Relaxed structures from a DFT study of these cases:
- a Si dangling bond (backed by two O and one Si) with added S near the interface of SiO2 on Si0.75Ge0.25(110) strained to Si
- a Si dangling bond (backed by two O and one Si) near the interface of SiO2 on Si0.75Ge0.25(110) strained to Si

They can include metastable forms and reference structures, such as a clean host or a free molecule. Learned potentials proposed many of the starting structures, and made any amorphous part.

A periodic cell (Ge24H5O73SSi128, charge +1), relaxed in HSE06:
231
Lattice="10.8886 0 0 0 11.5491 0 -0.1192 0.8476 31.2664" pbc="T T T"
Si 1.495 0.322 0.642
Si 1.509 4.101 0.558
Si 7.962 6.077 0.636
Si 7.93 2.169 0.659
Si 2.861 6.045 0.682
Si 1.463 7.904 0.671
Si 2.726 9.883 0.728
Si 2.896 2.206 0.791
Si 8.066 9.937 0.818
Si 6.634 0.222 0.882
Si 6.678 4.138 0.855
Si 6.711 8.034 0.854
Si -0.001 0.307 2.518
Si 9.495 2.207 2.471
Si 0.016 4.125 2.465
Si 9.49 6.024 2.47
Ge 0.008 7.951 2.58
Si 9.539 9.928 2.624
Si 4.024 6.049 2.717
Si 3.988 9.907 2.71
Si 5.341 0.251 2.802
Si 4.043 2.183 2.802
Ge 5.397 4.126 2.827
Ge 5.39 7.994 2.804
Si 1.231 0.27 4.547
Si 8.155 2.196 4.471
Si 1.28 4.164 4.495
Si 8.196 6.043 4.495
Si 6.781 0.293 4.628
Si 2.663 6.048 4.605
Si 1.295 7.943 4.611
Ge 2.638 9.903 4.645
Ge 8.177 9.906 4.601
Ge 2.602 2.201 4.652
Si 6.856 4.131 4.669
Si 6.822 7.944 4.678
Si 10.84 0.242 6.507
Ge 9.461 2.17 6.481
Ge 10.86 4.152 6.498
Si 4.078 6.042 6.501
Si 9.491 6.09 6.463
Si 10.853 7.981 6.539
Si 5.452 0.259 6.565
Ge 4.071 2.21 6.59
Si 5.465 4.145 6.558
Si 5.428 7.971 6.572
Si 4.081 9.899 6.564
Si 9.504 9.889 6.576
Ge 8.114 6.062 8.418
Ge 1.339 0.265 8.461
Si 6.787 0.268 8.49
Si 2.691 2.222 8.525
Si 8.12 2.189 8.467
Si 1.325 4.106 8.483
Si 6.77 4.1 8.493
Ge 2.708 6.048 8.466
Si 1.333 7.997 8.451
Si 6.741 8.007 8.524
Si 2.732 9.873 8.494
Si 8.136 9.899 8.489
Si 9.484 2.185 10.39
Si -0.02 4.084 10.414
Si 4.07 6.082 10.421
Ge 9.538 6.062 10.39
Si 0.009 8.023 10.39
Si 9.506 9.903 10.399
Si -0.039 11.82 10.424
Ge 5.393 11.818 10.44
Si 3.998 2.204 10.453
Ge 5.407 4.12 10.454
Si 5.417 7.985 10.474
Si 4.03 9.862 10.459
Si 8.122 2.188 12.312
Ge 2.675 6.061 12.347
Si 1.313 8.022 12.34
Si 1.347 11.808 12.337
Si 2.676 2.195 12.383
Si 1.31 4.101 12.36
Si 6.773 4.085 12.407
Ge 8.112 6.047 12.369
Si 6.726 7.987 12.43
Si 2.706 9.903 12.404
Ge 8.136 9.898 12.362
Si 6.756 11.839 12.402
Ge 9.504 2.213 14.247
Si 10.823 7.971 14.231
Si 4.054 2.197 14.287
Si 5.456 4.073 14.349
Si -0.015 4.154 14.302
Ge 4.111 6.051 14.327
Si 9.507 6.059 14.288
Si 9.468 9.869 14.339
Ge -0.002 11.776 14.307
Si 5.405 11.838 14.333
Si 5.429 8.035 14.404
Si 4.034 9.917 14.375
Ge 1.347 7.876 16.142
Si 2.728 2.159 16.202
Si 1.384 4.087 16.197
Ge 8.099 6.125 16.211
Si 8.076 9.939 16.232
Ge 8.202 2.204 16.278
Si 6.765 4.11 16.308
Si 2.765 5.945 16.283
Si 1.361 11.827 16.263
Si 6.719 11.837 16.284
Si 6.685 8.058 16.416
Si 2.695 9.89 16.354
Si 0.06 8.501 18.044
Si 9.433 10.293 18.086
Si 4.009 2.104 18.151
Si 9.659 2.364 18.199
Si 5.417 3.942 18.25
Si 0.178 4.245 18.182
Si 9.312 5.765 18.218
Si 4.109 5.895 18.216
Si 5.366 11.738 18.23
Si 0.065 11.993 18.205
Si 5.266 7.909 18.378
Si 3.912 9.899 18.404
O 8.13 5.01 19.031
H 3.093 2.146 19.328
O 8.597 2.441 19.46
S 9.421 7.51 19.517
O 8.585 10.357 19.487
O 1.062 4.372 19.571
O 3.237 5.859 19.606
O 0.871 11.687 19.607
O 6.314 11.702 19.57
O 6.19 3.61 19.694
O 6.053 7.649 19.812
O 2.97 10.129 19.765
Si 7.776 3.746 19.959
Si 0.637 8.019 20.163
Si 1.994 5.345 20.468
Si 7.417 10.921 20.451
Si 1.674 10.689 20.591
O 1.19 6.706 20.881
O 0.792 9.359 21.032
O 6.766 9.673 21.24
Si 6.126 8.195 21.33
O 8.27 4.066 21.432
O 8.012 11.955 21.529
O 2.447 4.601 21.798
O 4.656 8.284 22.013
O 1.93 11.458 21.962
O 6.981 7.2 22.289
O 2.999 2.132 22.561
O 4.9 3.965 22.611
Si 3.309 3.696 22.801
Si 8.695 4.571 22.895
O 9.166 6.132 22.923
Si 7.647 0.826 23.046
O 6.552 2.001 23.068
Si 2.035 0.988 23.168
O 9.916 3.687 23.437
Si 8.109 7.246 23.473
O 0.644 1.659 23.635
Si 6.046 3.42 23.631
Si 4.469 8.355 23.627
O 8.439 8.836 23.643
O 8.976 1.259 23.821
O 7.331 4.393 23.757
O 6.99 11.113 23.765
O 3.266 9.341 23.995
Si 10.162 2.275 24.197
O 4.084 6.886 24.208
O 2.912 4.02 24.336
O 5.869 8.862 24.268
Si 7.259 9.679 24.416
O 2.672 11.811 24.464
O 0.819 10.071 24.813
H 0.405 9.214 24.904
O 7.869 6.811 25.027
Si 2.408 10.295 24.985
O 5.345 3.311 25.088
Si 3.896 3.813 25.616
O 10.108 2.536 25.796
Si 3.595 6.72 25.752
O 1.995 6.972 25.862
O 7.639 9.922 25.961
O 10.294 7.145 26.15
O 9.07 4.871 26.348
O 3.998 5.264 26.324
Si 8.819 6.463 26.297
O 2.881 10.054 26.516
H 6.722 12.257 26.461
O 3.288 2.696 26.583
O 4.363 7.869 26.569
Si 9.463 3.437 26.978
Si 0.809 7.035 26.957
Si 6.804 10.892 26.978
O 5.337 10.281 27.146
Si 4.092 9.296 27.28
O 8.119 7.028 27.631
O 8.134 2.8 27.655
O 1.385 1.311 27.827
O 0.9 5.761 27.912
O 1.009 8.31 27.91
Si 2.657 2.282 27.997
O 10.488 3.595 28.219
O 7.496 10.879 28.434
O 9.877 12.028 28.573
O 9.69 9.432 28.737
O 2.176 3.63 28.756
Si 0.798 4.466 28.848
O 3.888 8.912 28.839
O 3.743 1.486 28.891
O 7.369 4.953 28.936
Si 7.453 3.358 29.016
Si 7.417 6.55 29
Si 0.547 12.122 28.99
O 5.935 2.836 29.104
O 5.915 7.149 29.088
Si 0.362 9.187 29.083
Si 8.938 10.817 29.107
O 1.119 10.616 29.153
Si 4.77 8.002 29.853
Si 4.808 2.07 29.954
O 8.307 2.93 30.336
O 8.307 6.978 30.297
O 0.664 1.324 30.42
O 0.548 4.871 30.392
O 0.485 8.52 30.544
O 3.77 7.008 30.652
O 8.837 10.912 30.709
O 5.521 0.913 30.822
O 4.005 3.059 30.947
O 5.52 9.001 30.873
H 3.558 10.746 30.862
H 5.581 5.03 31.008

A periodic cell (Ge24H5O73SSi128, net moment 1 μB), relaxed in HSE06:
231
Lattice="10.8886 0 0 0 11.5491 0 -0.1192 0.8476 31.2664" pbc="T T T"
Si 1.499 0.32 0.639
Si 1.504 4.094 0.554
Si 7.961 6.078 0.647
Si 7.934 2.168 0.659
Si 2.858 6.038 0.683
Si 1.464 7.902 0.66
Si 2.729 9.881 0.724
Si 2.899 2.207 0.792
Si 6.706 8.036 0.849
Si 8.064 9.939 0.814
Si 6.634 0.225 0.883
Si 6.681 4.138 0.859
Si 0.004 0.312 2.515
Si 9.499 2.212 2.471
Si 0.018 4.13 2.464
Si 9.493 6.031 2.475
Ge 0.013 7.958 2.573
Si 9.541 9.933 2.619
Si 4.024 6.053 2.717
Si 3.991 9.913 2.707
Si 5.345 0.257 2.804
Si 4.045 2.188 2.803
Ge 5.4 4.131 2.829
Ge 5.392 7.999 2.803
Si 1.236 0.281 4.547
Si 8.162 2.206 4.472
Si 1.284 4.175 4.495
Si 8.203 6.054 4.502
Si 6.787 0.304 4.628
Si 2.669 6.059 4.607
Si 1.301 7.954 4.606
Ge 2.645 9.914 4.645
Ge 8.185 9.916 4.6
Ge 2.608 2.212 4.656
Si 6.861 4.141 4.67
Si 6.828 7.955 4.676
Si 10.851 0.259 6.509
Ge 9.47 2.186 6.483
Ge -0.019 4.169 6.5
Si 4.087 6.058 6.502
Si 9.498 6.106 6.47
Si 10.862 7.997 6.536
Si 5.463 0.276 6.567
Ge 4.08 2.226 6.595
Si 5.476 4.162 6.561
Si 5.439 7.987 6.573
Si 4.091 9.915 6.563
Si 9.513 9.905 6.577
Ge 8.128 6.083 8.432
Si 1.345 8.019 8.446
Ge 1.352 0.287 8.463
Si 6.797 0.29 8.492
Si 2.704 2.244 8.533
Si 8.132 2.212 8.47
Si 1.337 4.129 8.486
Si 6.781 4.122 8.496
Ge 2.722 6.071 8.468
Si 6.752 8.028 8.526
Si 2.746 9.894 8.493
Si 8.147 9.921 8.492
Si -0.025 0.297 10.427
Ge 5.41 0.298 10.445
Si 9.501 2.214 10.389
Si -0.004 4.112 10.418
Si 4.084 6.107 10.424
Ge 9.551 6.089 10.41
Si 0.024 8.05 10.386
Si 9.518 9.929 10.401
Si 4.013 2.232 10.463
Ge 5.426 4.148 10.461
Si 5.432 8.009 10.476
Si 4.047 9.89 10.457
Si 8.15 2.223 12.315
Ge 2.689 6.089 12.349
Si 1.331 8.056 12.329
Si 1.361 11.839 12.34
Si 2.69 2.229 12.395
Si 1.319 4.133 12.367
Si 6.796 4.117 12.414
Ge 8.139 6.081 12.403
Si 6.743 8.015 12.432
Si 2.725 9.937 12.398
Ge 8.153 9.928 12.368
Si 6.782 11.879 12.402
Si -0.017 8.014 14.233
Si 4.062 2.235 14.307
Ge 9.524 2.245 14.257
Si -0.001 4.193 14.314
Ge 4.128 6.072 14.324
Si 9.535 6.111 14.332
Si 9.486 9.891 14.342
Ge 0.012 11.803 14.309
Si 5.431 11.886 14.328
Si 5.481 4.105 14.355
Si 5.435 8.061 14.396
Si 4.075 9.968 14.351
Ge 1.422 7.989 16.124
Si 2.716 2.208 16.222
Si 1.374 4.148 16.222
Si 8.08 9.963 16.229
Ge 8.216 2.239 16.286
Si 6.813 4.167 16.302
Si 2.762 6.007 16.262
Ge 8.159 6.183 16.287
Si 2.756 9.963 16.318
Si 1.367 11.857 16.27
Si 6.743 11.869 16.281
Si 6.691 8.08 16.399
Si -0.043 8.158 17.969
Si 4.039 2.127 18.149
Si 9.451 10.075 18.099
Si 9.671 2.353 18.21
Si 5.439 3.974 18.213
Si 0.135 4.309 18.207
Si 4.111 5.908 18.19
Si 5.393 11.75 18.231
Si 0.016 11.894 18.195
Si 9.377 6.009 18.374
Si 5.27 7.916 18.366
Si 3.937 9.916 18.388
O 8.139 5.054 18.937
H 3.141 2.182 19.339
O 8.605 2.486 19.467
O 8.563 10.252 19.472
O 1.084 4.377 19.56
O 3.282 5.818 19.601
O 0.87 11.673 19.585
O 6.346 11.687 19.571
O 6.208 3.667 19.664
O 2.976 10.131 19.732
O 6.032 7.632 19.816
Si 7.797 3.824 19.907
S 9.267 7.294 20.188
Si 0.422 7.904 20.184
Si 7.43 10.861 20.437
Si 2.012 5.355 20.457
Si 1.651 10.633 20.545
O 1.262 6.719 20.894
O 0.759 9.316 20.91
Si 6.108 8.167 21.333
O 6.742 9.649 21.258
O 8.264 4.159 21.393
O 8.055 11.881 21.52
O 2.448 4.57 21.779
O 1.89 11.387 21.944
O 4.631 8.275 22.008
O 6.911 7.168 22.348
O 2.975 2.08 22.526
O 4.887 3.909 22.584
Si 3.294 3.645 22.764
Si 8.68 4.563 22.883
Si 7.654 0.786 23.014
O 6.564 1.969 23.005
O 9.143 6.115 23.033
Si 2.008 0.934 23.129
O 9.893 3.646 23.394
Si 8.055 7.222 23.511
O 0.628 1.62 23.617
Si 6.04 3.371 23.591
Si 4.435 8.335 23.614
O 7.317 4.347 23.743
O 8.39 8.813 23.667
O 8.962 1.223 23.825
O 6.964 11.104 23.759
O 3.201 9.283 23.987
Si 10.149 2.247 24.17
O 4.078 6.861 24.202
O 2.905 3.962 24.309
O 5.807 8.881 24.289
Si 7.214 9.673 24.417
O 2.648 11.771 24.439
H 0.388 9.176 24.812
O 0.784 10.045 24.855
Si 2.379 10.264 24.975
O 5.341 3.251 25.054
O 7.8 6.81 25.074
Si 3.897 3.768 25.58
Si 3.585 6.684 25.739
O 10.098 2.532 25.772
O 1.983 6.933 25.857
O 7.606 9.924 25.961
O 10.276 7.129 26.136
O 9.053 4.862 26.348
O 3.994 5.221 26.291
Si 8.798 6.454 26.301
O 2.882 10.033 26.502
H 6.655 12.246 26.472
O 3.298 2.663 26.571
O 4.34 7.826 26.58
Si 0.791 7.024 26.941
Si 9.458 3.425 26.96
Si 6.775 10.882 26.985
O 5.327 10.239 27.186
Si 4.074 9.26 27.278
O 8.134 2.788 27.652
O 8.137 7.024 27.655
O 1.387 1.303 27.822
O 0.873 5.764 27.92
O 0.994 8.306 27.888
Si 2.66 2.276 27.985
O 10.489 3.579 28.2
O 7.494 10.89 28.43
O 9.879 12.027 28.57
O 2.176 3.631 28.73
O 9.684 9.432 28.736
Si 0.791 4.456 28.835
O 3.862 8.878 28.841
O 3.74 1.486 28.894
O 7.372 4.946 28.941
Si 7.456 3.35 29.013
Si 7.421 6.542 29.012
Si 0.549 12.117 28.984
O 5.937 2.832 29.103
O 5.918 7.139 29.094
Si 0.358 9.181 29.068
O 1.118 10.609 29.142
Si 8.935 10.819 29.102
Si 4.765 7.988 29.854
Si 4.806 2.072 29.953
O 8.309 2.923 30.334
O 8.309 6.971 30.309
O 0.669 1.318 30.415
O 0.548 4.847 30.385
O 0.491 8.514 30.53
O 3.779 6.988 30.661
O 8.833 10.915 30.703
O 5.517 0.917 30.826
O 4.004 3.066 30.943
O 5.514 8.996 30.867
H 3.559 10.748 30.855
H 5.589 5.031 31.008

A periodic cell (Ge24H5O73SSi128, net moment 1 μB), relaxed in HSE06:
231
Lattice="10.8886 0 0 0 11.5491 0 -0.1192 0.8476 31.2664" pbc="T T T"
Si 1.498 0.322 0.638
Si 1.503 4.094 0.551
Si 7.964 6.081 0.648
Si 7.934 2.167 0.651
Si 2.856 6.037 0.687
Si 1.462 7.903 0.663
Si 2.727 9.882 0.724
Si 2.9 2.206 0.785
Si 8.064 9.943 0.812
Si 6.627 0.226 0.868
Si 6.684 4.138 0.854
Si 6.708 8.037 0.853
Si 0.001 0.307 2.514
Si 9.495 2.205 2.468
Si 0.015 4.123 2.459
Si 9.493 6.026 2.473
Ge 0.013 7.954 2.58
Si 9.538 9.929 2.619
Si 4.021 6.05 2.72
Si 3.987 9.91 2.708
Si 5.344 0.253 2.795
Si 4.046 2.185 2.796
Ge 5.4 4.128 2.824
Ge 5.389 7.997 2.803
Si 1.233 0.273 4.546
Si 8.157 2.197 4.469
Si 1.282 4.165 4.489
Si 8.2 6.047 4.496
Si 6.783 0.294 4.623
Ge 2.607 2.203 4.648
Si 2.664 6.05 4.608
Si 1.298 7.946 4.617
Ge 2.641 9.907 4.646
Ge 8.182 9.907 4.598
Si 6.858 4.134 4.667
Si 6.823 7.947 4.676
Si 10.847 0.247 6.509
Ge 9.463 2.172 6.481
Ge -0.024 4.155 6.492
Si 4.081 6.046 6.504
Si 9.496 6.095 6.46
Si 5.458 0.261 6.564
Ge 4.076 2.212 6.588
Si 5.47 4.149 6.558
Si 5.431 7.975 6.571
Si 10.86 7.985 6.552
Si 4.083 9.903 6.566
Si 9.51 9.892 6.573
Ge 8.122 6.068 8.413
Ge 1.343 0.272 8.467
Si 6.792 0.27 8.491
Si 2.699 2.226 8.524
Si 8.124 2.193 8.468
Si 1.332 4.11 8.476
Si 6.775 4.106 8.491
Ge 2.714 6.055 8.47
Si 1.338 8.003 8.474
Si 6.747 8.012 8.521
Si 2.738 9.879 8.499
Si 8.144 9.902 8.484
Si 9.486 2.192 10.392
Si -0.013 4.088 10.403
Si 4.078 6.091 10.423
Ge 9.547 6.069 10.383
Si 0.02 8.028 10.427
Si 9.513 9.906 10.392
Si -0.036 11.825 10.432
Ge 5.404 11.821 10.446
Si 4.01 2.207 10.452
Ge 5.416 4.128 10.453
Si 5.427 7.993 10.472
Si 4.036 9.867 10.464
Si 8.131 2.198 12.32
Si 1.323 4.106 12.339
Ge 2.68 6.07 12.348
Si 1.351 11.809 12.346
Si 2.681 2.193 12.375
Si 6.78 4.1 12.407
Ge 8.13 6.062 12.359
Si 1.318 8.03 12.401
Si 6.737 7.998 12.427
Si 2.716 9.908 12.413
Ge 8.154 9.906 12.352
Si 6.771 11.843 12.408
Ge 9.536 2.222 14.241
Si 4.057 2.179 14.278
Si 5.428 4.076 14.329
Si 0.01 4.167 14.276
Ge 4.096 6.075 14.334
Si 9.533 6.073 14.27
Si -0.031 7.987 14.34
Si 9.487 9.869 14.322
Ge 0.022 11.779 14.332
Si 5.424 11.838 14.342
Si 5.428 8.04 14.395
Si 4.037 9.926 14.385
Si 1.441 4.114 16.14
Si 2.749 2.182 16.206
Si 6.775 4.088 16.243
Ge 8.093 6.067 16.155
Si 8.085 9.917 16.187
Ge 8.244 2.198 16.273
Si 2.717 6.047 16.276
Si 1.358 11.847 16.321
Si 6.781 11.847 16.27
Ge 1.278 7.985 16.377
Si 6.706 8.028 16.382
Si 2.707 9.92 16.367
Si 9.499 5.913 18.034
Si 4.075 2.2 18.136
Si 0.196 4.199 18.076
Si 9.358 10.04 18.114
Si 9.698 2.313 18.206
Si 5.463 4.076 18.191
Si 4.085 5.973 18.176
Si 5.428 11.845 18.201
Si 4.032 9.996 18.34
Si -0.005 11.798 18.26
Si 5.3 7.953 18.368
Si 10.518 7.995 18.368
O 8.485 5.401 19.221
H 3.166 2.202 19.32
O 8.284 10.381 19.303
O 8.656 2.689 19.426
O 1.062 4.371 19.48
O 6.354 3.97 19.581
O 3.211 5.893 19.564
O 0.854 11.496 19.63
O 3.214 10.381 19.731
O 6.206 11.856 19.654
O 6.057 7.676 19.822
Si 7.931 4.058 19.916
Si 2.004 5.285 20.425
Si 7.307 10.961 20.43
Si 0.545 7.917 20.546
Si 1.866 10.671 20.583
S 9.422 8.031 20.652
O 1.362 9.201 21.04
O 1.219 6.549 21.057
Si 6.091 8.223 21.34
O 6.648 9.739 21.263
O 8.249 4.176 21.471
O 8.044 11.927 21.491
O 2.533 4.41 21.653
O 1.978 11.504 21.948
O 4.612 8.283 22.015
O 6.924 7.244 22.353
O 4.98 3.982 22.595
O 3.168 2.07 22.661
Si 3.396 3.661 22.761
Si 8.716 4.614 22.932
Si 7.714 0.839 23.003
O 6.629 2.021 23.047
O 9.155 6.173 23.048
Si 2.099 0.983 23.185
O 9.96 3.722 23.415
Si 8.065 7.281 23.521
O 0.733 1.728 23.631
Si 6.1 3.419 23.629
Si 4.432 8.369 23.622
O 9.071 1.263 23.739
O 8.397 8.867 23.706
O 7.38 4.382 23.833
O 7.038 11.173 23.785
O 3.178 9.287 24.004
Si 10.219 2.305 24.157
O 4.113 6.891 24.224
O 2.955 4.072 24.272
O 5.795 8.968 24.272
Si 7.215 9.73 24.435
O 2.647 11.765 24.5
H 0.343 9.196 24.898
O 0.764 10.055 24.879
Si 2.36 10.256 25.007
O 5.352 3.288 25.068
O 7.805 6.852 25.082
Si 3.903 3.817 25.569
O 10.108 2.554 25.763
Si 3.608 6.715 25.756
O 2.005 6.968 25.871
O 7.569 9.956 25.993
O 10.288 7.155 26.134
O 9.067 4.891 26.349
O 4.006 5.252 26.315
Si 8.806 6.483 26.302
H 6.623 0.731 26.503
O 3.26 2.703 26.526
O 2.862 10.018 26.532
O 4.372 7.854 26.595
Si 0.801 7.041 26.944
Si 9.466 3.447 26.951
Si 6.748 10.918 27.019
O 5.3 10.281 27.242
Si 4.069 9.272 27.308
O 8.142 2.808 27.641
O 8.148 7.044 27.661
O 1.394 1.312 27.815
O 0.881 5.773 27.91
O 0.99 8.314 27.904
Si 2.661 2.295 27.956
O 10.495 3.591 28.195
O 7.488 10.926 28.453
O 9.883 12.046 28.571
O 2.182 3.642 28.721
O 9.679 9.452 28.735
O 3.761 1.512 28.847
Si 0.798 4.467 28.828
O 7.393 4.959 28.944
O 3.849 8.866 28.863
Si 7.469 3.364 29.008
Si 7.432 6.555 29.014
Si 0.555 12.13 28.981
O 5.948 2.853 29.101
O 5.924 7.143 29.101
Si 0.351 9.196 29.076
O 1.116 10.621 29.145
Si 8.936 10.841 29.107
Si 4.81 2.084 29.932
Si 4.766 7.98 29.865
O 8.318 2.926 30.329
O 8.316 6.985 30.314
O 0.678 1.331 30.411
O 0.554 4.856 30.378
O 0.477 8.529 30.539
O 3.787 6.974 30.674
O 8.847 10.928 30.711
O 5.514 0.924 30.806
O 3.996 3.064 30.926
O 5.511 8.995 30.874
H 3.559 10.749 30.857
H 5.591 5.029 31.004

A periodic cell (Ge24H5O73SSi128, charge -1), relaxed in HSE06:
231
Lattice="10.8886 0 0 0 11.5491 0 -0.1192 0.8476 31.2664" pbc="T T T"
Si 1.5 0.326 0.642
Si 7.95 2.172 0.639
Si 1.506 4.076 0.563
Si 7.982 6.09 0.552
Si 2.856 6.024 0.682
Si 1.464 7.898 0.662
Si 2.726 9.881 0.71
Si 2.918 2.199 0.786
Si 6.703 4.147 0.816
Si 6.704 8.03 0.8
Si 8.07 9.935 0.806
Si 6.646 0.227 0.867
Si 9.49 6.028 2.429
Si 0.006 0.302 2.517
Si 9.501 2.204 2.465
Si 0.017 4.125 2.463
Ge 0.023 7.945 2.585
Si 9.543 9.92 2.619
Si 4.023 6.05 2.715
Si 3.998 9.907 2.69
Si 5.357 0.25 2.791
Si 4.068 2.188 2.792
Ge 5.422 4.138 2.797
Ge 5.403 7.991 2.772
Si 1.245 0.272 4.542
Si 8.163 2.197 4.464
Si 1.287 4.168 4.489
Si 8.21 6.049 4.473
Si 6.791 0.291 4.622
Ge 2.619 2.206 4.639
Si 2.675 6.05 4.611
Si 1.305 7.944 4.623
Ge 2.654 9.903 4.635
Ge 8.191 9.904 4.601
Si 6.866 4.138 4.654
Si 6.828 7.945 4.657
Si 9.502 6.096 6.45
Si 10.858 0.247 6.505
Ge 9.471 2.173 6.474
Ge -0.016 4.157 6.492
Si 5.479 4.151 6.548
Si 4.088 6.047 6.506
Si 5.464 0.26 6.56
Ge 4.083 2.214 6.586
Si -0.019 7.984 6.559
Si 5.441 7.975 6.56
Si 4.089 9.901 6.563
Si 9.519 9.892 6.578
Ge 8.132 6.07 8.413
Ge 1.35 0.273 8.466
Si 6.798 0.27 8.486
Si 2.707 2.229 8.525
Si 8.131 2.194 8.462
Si 1.338 4.113 8.476
Si 6.782 4.108 8.484
Ge 2.722 6.057 8.475
Si 1.341 8.003 8.487
Si 6.755 8.014 8.513
Si 2.745 9.878 8.5
Si 8.154 9.903 8.493
Si 9.49 2.194 10.387
Si -0.007 4.092 10.403
Ge 5.424 4.134 10.448
Si 4.085 6.097 10.429
Ge 9.55 6.072 10.397
Si 0.027 8.03 10.447
Si 9.517 9.906 10.411
Si -0.031 11.826 10.431
Ge 5.411 11.821 10.439
Si 4.017 2.21 10.455
Si 5.438 7.995 10.467
Si 4.041 9.866 10.467
Si 8.134 2.203 12.314
Si 1.333 4.116 12.336
Si 1.355 11.809 12.343
Si 2.684 2.195 12.379
Si 6.785 4.108 12.405
Ge 2.689 6.08 12.356
Ge 8.142 6.068 12.388
Si 1.315 8.032 12.43
Si 6.742 8.001 12.427
Si 2.72 9.907 12.419
Ge 8.165 9.905 12.383
Si 6.777 11.842 12.398
Ge 9.554 2.235 14.221
Si 4.061 2.18 14.284
Si 5.423 4.087 14.317
Si 0.023 4.18 14.273
Si 9.542 6.087 14.313
Ge 0.024 11.78 14.326
Si 5.423 11.832 14.32
Ge 4.088 6.084 14.356
Si -0.005 7.994 14.395
Si 5.428 8.045 14.389
Si 4.028 9.925 14.401
Si 9.494 9.862 14.368
Si 1.45 4.12 16.136
Si 2.756 2.181 16.218
Ge 8.253 2.215 16.238
Si 6.774 4.099 16.221
Ge 8.094 6.076 16.208
Si 6.823 11.855 16.204
Si 2.706 6.066 16.298
Si 8.098 9.906 16.254
Si 1.355 11.848 16.311
Si 6.686 8.033 16.382
Si 2.714 9.93 16.403
Ge 1.254 7.993 16.478
Si 4.115 2.201 18.129
Si 0.185 4.188 18.058
Si 9.498 5.922 18.104
Si 5.535 11.887 18.142
Si 9.691 2.305 18.175
Si 5.451 4.109 18.154
Si 4.057 5.992 18.21
Si 9.378 9.974 18.206
Si -0.018 11.78 18.242
Si 4.107 10.075 18.345
Si 5.286 7.977 18.377
Si 10.589 7.965 18.426
H 3.228 2.18 19.327
O 8.645 2.702 19.377
O 1.079 4.301 19.445
O 8.571 5.425 19.368
O 6.368 4.024 19.515
O 8.432 10.213 19.521
O 6.45 11.91 19.505
O 3.191 5.856 19.595
O 0.909 11.513 19.567
O 3.376 10.648 19.718
O 6.129 7.705 19.766
Si 7.926 4.049 19.933
Si 1.95 5.254 20.426
Si 1.946 10.674 20.491
Si 7.352 10.958 20.458
O 1.645 9.099 20.614
Si 0.488 7.955 20.674
O 1.088 6.485 20.989
O 6.462 9.834 21.187
Si 6.171 8.244 21.3
O 8.114 4.019 21.498
O 8.009 11.89 21.59
O 2.441 4.39 21.679
O 1.892 11.397 21.925
O 4.707 8.113 22.005
S 10.129 8.709 22.145
O 7.213 7.412 22.18
O 4.875 3.935 22.587
O 3.027 2.024 22.653
Si 3.298 3.612 22.776
O 9.218 6.052 22.817
Si 8.627 4.581 22.917
O 6.613 2.072 23.011
Si 7.595 0.81 23.084
Si 1.993 0.892 23.16
Si 8.511 7.526 23.228
O 9.801 3.59 23.423
O 0.602 1.594 23.606
Si 6.043 3.441 23.609
Si 4.405 8.283 23.582
O 8.235 9.115 23.749
O 7.274 4.455 23.825
O 8.937 1.142 23.906
O 3.095 9.177 23.852
O 6.738 11.252 23.854
Si 10.114 2.206 24.181
O 4.118 6.823 24.24
H 0.315 9.442 24.157
O 2.894 4.017 24.302
O 5.648 8.972 24.335
O 2.56 11.645 24.448
Si 7.023 9.799 24.492
O 8.21 6.98 24.828
Si 2.314 10.109 24.925
O 0.747 9.754 24.966
O 5.31 3.24 25.051
Si 3.88 3.779 25.574
O 10.127 2.519 25.783
Si 3.676 6.68 25.79
O 2.094 6.965 25.953
O 7.388 10.045 26.05
Si 8.886 6.496 26.18
O 9.038 4.877 26.265
O 4.04 5.201 26.333
O 10.392 7.075 26.263
O 2.881 9.91 26.437
O 3.243 2.677 26.552
O 4.472 7.815 26.613
H 6.462 0.812 26.672
Si 9.476 3.473 26.914
Si 0.9 7.057 27.023
Si 6.629 10.98 27.119
Si 4.052 9.22 27.304
O 5.203 10.317 27.415
O 8.069 7.008 27.504
O 8.175 2.815 27.641
O 1.387 1.294 27.845
Si 2.659 2.271 27.982
O 1.058 5.828 28.045
O 1.037 8.352 27.963
O 10.515 3.685 28.145
O 7.456 10.953 28.514
O 9.866 12.057 28.586
O 9.667 9.46 28.732
O 2.183 3.598 28.779
O 3.776 8.772 28.85
O 3.771 1.494 28.866
Si 0.83 4.478 28.853
O 7.399 4.96 28.93
Si 7.431 6.559 28.907
Si 7.489 3.368 28.993
Si 0.532 12.139 29.009
O 5.97 2.841 29.105
O 5.919 7.128 29.071
Si 0.334 9.207 29.103
Si 8.922 10.846 29.112
O 1.091 10.636 29.216
Si 4.753 7.944 29.84
Si 4.828 2.076 29.933
O 8.32 7.009 30.214
O 8.337 2.934 30.322
O 0.652 1.356 30.434
O 0.533 4.807 30.415
O 0.429 8.537 30.573
O 3.817 6.932 30.697
O 8.875 10.924 30.724
O 5.528 0.917 30.813
O 5.495 8.986 30.835
H 3.559 10.749 30.845
O 4.019 3.056 30.936
H 5.596 5.005 30.981
